First-principles data

| compound | functional | remark | bond dissociation enthalpy at 298 K [kJ/mol] | Gibbs energy of reaction at 298 K and 1 bar [kJ/mol] | Gibbs energy of reaction at 500 K and 1 bar [kJ/mol] | Gibbs energy of reaction at 700 K and 1 bar [kJ/mol] |
|---|---|---|---|---|---|---|
| gas-phase reaction SiMe3(OiPr) → SiMe3 + OiPr | ωB97M-V//PBE0-D3(BJ) | not checked against measurements | 501.7 | 447 | 408 | 369 |